Co atom dissolved interstitially in amorphous Si$_4$O$_5$N$_2$, charge -1, mean over cells' lowest sites / r2SCAN (remark: a learned potential made the glass) / Bader charge of Co 0.35 e / total spin moment M$_{tot}$ 2 Bohr magnetons
gaseous Zr(NMe2)3(O2CH)⁺, doublet, cation of: tris(dimethylamido)(formato)zirconium / ωB97X-D3(BJ) / max. Hirshfeld spin on one NMe2 ligand 0.93 / Hirshfeld spin population on the formato ligand 0.00
BF$_3$ adsorbed on Si$_{0.5}$Ge$_{0.5}$(100) with OH on the Si and H on the Ge of each dimer, on alternate sides of the row, coverage 0.82 per nm², intact / r2SCAN+rVV10 (remark: one random arrangement of the alloy) / surface deformation energy 0.24 eV / molecular deformation energy on adsorption 1.05 eV / interaction term of the adsorption energy, with adsorbate and surface in their deformed geometries -2.17 eV / E$_c$^nl contribution to E$_{ads}$ -0.21 eV / adsorption-induced change in zero-point energy 0.02 eV / highest harmonic wavenumber of the adsorbate 1255 1/cm
baddeleyite (ZrO$_2$), La atom occupying a Zr lattice site neighboring interstitial H, charge -1, spin 1/2, about C1 symmetry, nucleus: La with 7 O at 2.26 to 2.46 Å, part of the defect, 3.61 Å from the atom with the most spin / HSE06 (remark: this charge is never the stable one) / Voronoi spin population of the atom 0.005 electrons / d contribution to the site's PAW-sphere spin magnetisation 0.002 electrons / f-electron spin density integrated over the atomic PAW sphere 0.002 electrons
TiBr$_4$/NH-terminated TiN(111), NH filling the next N layer, coverage 1.08 per nm², intact / r2SCAN+rVV10 (remark: an idealized termination) / surface deformation energy 0.05 eV / molecular deformation energy on adsorption 0.19 eV / interaction term of the adsorption energy, with adsorbate and surface in their deformed geometries -1.48 eV / E$_c$^nl contribution to E$_{ads}$ -0.40 eV / adsorption-induced change in zero-point energy -0.01 eV / highest harmonic wavenumber of the adsorbate 375 1/cm
amorphous 5:1:6 indium-gallium-zinc oxide, O atom (bonded to 1 In and 3 Zn; 2.93 Å from the defect) at an O vacancy with one H 2.7 Å away (charge -1; as H on metal; the missing O was bonded to 1 In, 1 Ga and 1 Zn; the metals nearest to the vacant site are Ga at 1.6 Å, Zn at 1.7 Å, In at 2.3 Å, Zn at 3.2 Å and Zn at 3.7 Å) / r2SCAN (remark: such values missed their lab check; a learned potential made the glass; it may ionize in a larger cell; metals trap two of the electrons, and in HSE06 such forms are almost never as stable as charge +1) / C_Q (e²qQ/h) of ¹⁷O 1.33 MHz / asymmetry parameter η of the electric field gradient tensor 0.49
amorphous 2:3:1 indium-gallium-zinc oxide, In atom (bonded to 5 O; 3.37 Å from the defect) at interstitial H (charge -1; as H on metal; nearest metals Ga at 1.7 Å, In at 1.9 Å, Ga at 2.8 Å, Ga at 3.0 Å and Ga at 3.0 Å) / LAK on r2SCAN geometries (remark: such values missed their lab check, which had only other elements; a learned potential made the glass; usually not the lowest form at this charge) / quadrupole coupling constant C_Q of ¹¹⁵In 315 MHz
zinc-blende GaP (F$\bar{4}$3m, cubic), interstitial Ag / r2SCAN with HSE06 band edges (remark: a lower state may be missing) / ZPL for capture of a valence-band hole (initial charge state -1) 1.45 eV / relaxation energy for hole capture in charge state -1 0.36 eV / ⟨ħω⟩ (h⁺ capture, initial q = -1) 20 meV / classical barrier height E$_b$ for nonradiative h⁺ capture at q = -1 0.81 eV / emission FWHM at 300 K for hole capture in charge state -1 0.33 eV
hexagonal La2O3 (P-3m1), Co on La's site, charge +3, spin 5/2, about Cs symmetry, nucleus: La with 7 O at 2.32 to 2.75 Å, 3.4 Å from the atom with the most spin, mean of 2 alike / HSE06 (remark: a lower, rearranged state exists) / Voronoi spin population of the atom -0.001 electrons / local s-channel spin population (PAW-sphere projection) 0.001 electrons / net p-electron spin within the atom's projector augmented-wave sphere 0.003 electrons / d contribution to the site's PAW-sphere spin magnetisation -0.003 electrons
α-quartz GeO$_2$, interstitial Sn, in the lowest form on its migration path / HSE06 (remark: not checked against measurements) / relaxation volume in charge state +2 with the Fermi level at the valence band maximum 24.1 Å^3 / ΔV$_{rel}$ (q = +2, E$_F$ = E$_C$) 42.1 Å^3
O interstitial at SiO$_2$/polar GaN interfaces, 0.1 Å into the GaN from interface 1, the Ga face, (0001), of GaN against SiO2, bonded to 2 Si at charge 0, bonded to 2 Ga at charge -2 / TASK (remark: one site in one model; the defect moves or rebonds away from this site; the same calculation in HSE06 missed its lab check) / (0/-1) charge transition level above the VBM of GaN 1.01 eV
splitting of surface-bound HCOOH into surface-bound HCOO and one hydrogen adatom on rhodium (211) precovered with methylcyclopentadienyl at an areal density of 1.7 nm⁻², 1.78 nm² cell / rev-vdW-DF2 (remark: the layer has a lower arrangement that the search missed) / oxygen-hydrogen distance in the activated complex (bond being broken) 1.43 Å / ν‡ (magnitude of the imaginary frequency, fixed slab) 666 1/cm / net QTAIM charge on the adsorbate in the transition state -0.35 e / E$_{ZPE}$(TS) − E$_{ZPE}$(IS) -0.19 eV
luzonite Ga$_{0.75}$Al$_{0.25}$As, interstitial C, an ordered alloy / HSE06 / shortest C–As separation, defect charge +1 1.79 Å / shortest C–As separation, defect charge 0 1.84 Å / shortest C–As separation, defect charge -1 1.91 Å / shortest C–Ga separation, defect charge -2 1.96 Å
indium zinc oxide (amorphous, 1 In per 5 Zn), Zn atom (bonded to 4 O; 3.76 Å from the defect) at an O vacancy holding one H (charge +1; as H on metal; the missing O was bonded to 2 In and 2 Zn; nearest metals Zn at 1.9 Å, In at 2.2 Å, In at 2.4 Å, Zn at 2.7 Å and Zn at 3.6 Å) / r2SCAN (remark: not checked against measurements; a learned potential made the glass; without the cell's charged background, about 0.2 eV higher per unit of positive charge; with the core hole its sign may differ) / ΔE$_B$(Zn 1s, initial state) with respect to the pristine-film Zn average 0.05 eV / change in the atom's initial-state Zn 1s binding energy on introducing the defect 0.08 eV
adsorbed SiH$_4$ on the mixed Ru/Si-terminated (110) surface of CsCl-type RuSi with a precoverage of 7.2 Cl atoms per nm², 0.97 nm² cell / optB88-vdW//rev-vdW-DF2 (remark: the same calculation in rev-vdW-DF2 missed its lab check on clean surfaces; the surface itself rearranges; the layer rearranges into a higher form than its reference, and a lower one may exist; an adsorbed state may be short-lived; it may split as it lands) / change in E$_{ads}$ with respect to the pristine surface (positive = less strongly bound) 0.39 eV
a free-standing (-111) film of 3 cation layers cut from monoclinic (P21/c) HfO2, with 4 H2O taken up on each face per 44 Å² cell / r2SCAN+rVV10 (remark: not checked against measurements) / interlayer spacing between cation layers 1 and 2 (numbered from the surface, averaged over both faces) 3.129 Å
Ni(CH$_2$CCH$_2$) on nickel-terminated δ-Ni$_2$Si(100) (axes b < a < c) with a pre-existing SiCl coverage of 8.6 per nm², 1.05 nm² cell / rev-vdW-DF2 (remark: this method missed its lab check on clean surfaces; the layer has a lower arrangement that the search missed; it binds differently on the clean surface) / change in E$_{ads}$ with respect to the pristine surface (positive = less strongly bound) 2.52 eV
the reaction Co(CO)3(NO)* → Co(CO)2(NO)* + CO* on Al/Co-terminated CoAl(110) precovered with 17.6 Co per nm², 0.91 nm² cell / harmonic transition-state theory on optB88-vdW//rev-vdW-DF2 (remark: the same calculation in rev-vdW-DF2 missed its lab check on clean surfaces' barriers; it may split as it lands; only an estimate, as no saddle converged; may be too fast, as any rise to the separated fragments isn't counted; further bonds break past the saddle) / log10 of the rate constant of the forward reaction in s⁻¹ at 200 °C 9.5 / log10 of the rate constant of the forward reaction in s⁻¹ at 300 °C 10.0 / log10 of the rate constant of the forward reaction in s⁻¹ at 400 °C 10.5
c-Si, Pt at a substitutional site neighboring S at a substitutional site, charge -1, spin 1/2, about Cs symmetry, nucleus: Si with 4 Si at 2.36 to 2.37 Å, 3.83 Å from the atom with the most spin, mean of 2 alike / r2SCAN on HSE06 geometries (remark: this charge is never the stable one) / Voronoi spin population of the atom 0.043 electrons
cubic AlSb (F$\bar{4}$3m, cubic), cleavage along the (110) plane, cut between atomic planes 2.18 Å apart, with Al and Sb outermost on both sides / r2SCAN / cohesive stress at a rigid separation of 1.05 Å 11.7 GPa / cohesive stress at a rigid separation of 1.4 Å 8.99 GPa / cohesive stress at a rigid separation of 1.9 Å 5.11 GPa / cohesive stress at a rigid separation of 2.6 Å 1.84 GPa / cohesive stress at a rigid separation of 3.6 Å 0.40 GPa
gallium zinc oxide (amorphous, 2 Ga per 1 Zn), O atom (bonded to 2 Ga and 1 Zn; 3.73 Å from the defect) at an O vacancy holding two H (charge +2; as one H on metal and a hydroxyl; the missing O was bonded to 2 Ga and 1 Zn; nearest metals Zn at 1.7 Å, Ga at 1.8 Å, Ga at 3.1 Å, Ga at 3.3 Å and Ga at 3.3 Å) / LAK on r2SCAN geometries (remark: such values missed their lab check; a learned potential made the glass; includes a lasting rearrangement of the glass) / C_Q (e²qQ/h) of ¹⁷O 4.63 MHz
amorphous Ta$_2$O$_5$ surface at a coverage of 4.7 OH per nm², N atom (in C5H16NSi, which has no bond to the surface; bonded to H, 2 C and Si; donating an H bond to O) of reacted SiMe3(NMe2) (turned into C5H16NSi (with H from the slab, with no bond to the surface)), coverage 0.79 per nm² / r2SCAN on r2SCAN+rVV10 geometries (remark: one small patch, and a learned potential made the glass; the surface is metastable, as it has a lower form; other products may be lower) / N Bader charge (ground state) -1.46 e / N Bader charge (core-hole state, incl. hole charge) -1.33 e / Bader electrons gained by the adsorbate upon core-hole creation (overestimates the charge transfer) 0.11
indium zinc oxide (amorphous, 5 In per 1 Zn), In atom (bonded to 5 O at 2.10 to 2.36 Å), defect-free, quenched sample 6 / r2SCAN (remark: such values missed their lab check, which had only other elements; a learned potential made the glass) / quadrupole coupling constant C_Q of ¹¹⁵In -206 MHz / asymmetry parameter η of the electric field gradient tensor 0.14
In$_2$O$_3$ in the amorphous phase, O atom (bonded to 4 In; 3.59 Å from the defect) at interstitial H (charge +1; as a hydroxyl; nearest metals In at 2.4 Å, In at 2.4 Å, In at 2.5 Å, In at 2.7 Å and In at 3.5 Å) / HSE06 on r2SCAN geometries (remark: such values missed their lab check; a learned potential made the glass; the structure isn't a minimum in HSE06) / C_Q (e²qQ/h) of ¹⁷O -2.11 MHz
OH-terminated amorphous InGaZnO$_4$ (6.9 OH nm⁻²), band of the O-H stretch of weakly hydrogen-bonded OH bonded to Ga (one mode per cell) at the reacting site after the step O-H* + AlMe3 → O-AlMe2* + CH4, 1.2 nm² cell / r2SCAN+rVV10 (remark: not checked against measurements; one small patch, and a learned potential made the glass; the product may have lower forms) / integrated IR absorption intensity per cell, polarised along the surface normal 17 km/mol
reconstructed adsorbate-free β-Si$_3$N$_4$(0001), one impact of a neutral 25 eV Ar atom, incident along the normal, aimed at a point 0.1 Å from the middle of the widest gap between the top atoms, on a line that passes 0.24 Å from N 1.7 Å below the top and 1.54 Å from Si 1.9 Å below the top, slab at 0 K, depths below the host's highest atom, negative above it / r2SCAN molecular dynamics (remark: one trajectory, not a mean) / projectile depth in the 70.8 fs snapshot 0.84 Å / projectile depth in the 98.5 fs snapshot 0.40 Å / projectile depth in the 135 fs snapshot -0.62 Å / projectile depth in the 151.8 fs snapshot -1.22 Å / projectile depth in the 167.9 fs snapshot -1.81 Å / projectile depth in the 201.4 fs snapshot -3.09 Å
diffusion of manganese along a Σ7 (321)[$\bar{1}$11] symmetrical tilt grain boundary in face-centered cubic copper / r2SCAN (remark: this method missed its lab check) / excess energy of Mn on a substitutional site over the most favorable Mn configuration there 0.00 eV / ΔE(Mn_Cu–V_Cu) vs. the lowest-energy Mn configuration there 0.24 eV / ΔE of the Mn interstitial or interstitialcy vs. the most stable Mn configuration there 0.46 eV
SiO$_2$ (α-cristobalite) (101) having 4.9 F per nm², with HF added at 0.6 per nm², recoil ejection of OH from the surface, kick along the outward normal to the group OH as a whole, which has 1 O-Si bond to the surface and whose O lies 0.61 Å below the highest atom, 1.63 nm² cell at 0 K, one trajectory after a recoil of 8.219 eV / r2SCAN molecular dynamics / largest substrate-atom displacement u$_{max}$ at the instant the emitted OH gets clear 0.34 Å
(01$\bar{1}$2) surface of α-AlF$_3$ at its hexacoordinate site, reaction Al(N2H4)* + 3 F* → Al vacancy + AlF3(N2H4)(g) at a top Al atom (originally bonded to 6 F), 1.92 nm² cell / r2SCAN+rVV10 (remark: not checked against measurements; a state may be metastable) / etch product desorption energy 6.53 eV
bixbyite Y$_2$O$_3$, Ca atom occupying an Y lattice site neighboring a vacant O site, charge +1, on the Y site with 6 O at 2.28 Å / r2SCAN (remark: such values missed their lab check) / initial-state O 1s ΔBE referenced to the defect-free host (1 atom, distance to defect center 2.3 Å, algebraic minimum over 2 nonequivalent sites at that distance) 0.16 eV / initial-state O 1s core-level binding energy shift relative to the pristine crystal for an atom 2.3 Å from the defect center (higher value of 2 inequivalent site types at that distance) 0.25 eV / initial-state chemical shift of the O 1s binding energy with respect to the defect-free host, averaged over 2 atoms located 2.7 Å from the center of the defect -0.04 eV / initial-state chemical shift of the O 1s binding energy with respect to the defect-free host, averaged over 2 atoms located 3.4 Å from the center of the defect 0.61 eV / initial-state O 1s core-level shift ΔE$_B$ with respect to the perfect crystal for the atom at 3.5 Å from the defect centre -0.01 eV / initial-state O 1s core-level shift ΔE$_B$ with respect to the perfect crystal for the atom at 3.6 Å from the defect centre 0.60 eV
gallium zinc oxide (amorphous, 1 Ga per 5 Zn), O atom (bonded to 4 Zn at 1.93 to 1.99 Å), defect-free, quenched sample 4 / HSE06 on r2SCAN geometries (remark: such values missed their lab check; a learned potential made the glass) / C_Q (e²qQ/h) of ¹⁷O 1.19 MHz
sapphire (Al$_2$O$_3$), Ge atom occupying an Al lattice site neighboring a vacant O site, net spin 0 μB at charge +3 and 1 μB at charge +2, in a metastable form at charge +2 / HSE06 + one-dimensional multiphonon theory (remark: one charge is never the lowest (negative U); the pair isn't bound at some charges; other routes probably dominate; the repulsion is overstated; such values missed their lab check badly, and real capture can be far faster) / σ$_p$ (direct multiphonon, 300 K, q = +2) 1.7e-24 cm² / σ$_p$ (direct multiphonon, 450 K, q = +2) 2e-23 cm² / direct multiphonon hole capture coefficient at 300 K for the defect in charge state +2 1.4e-17 cm³/s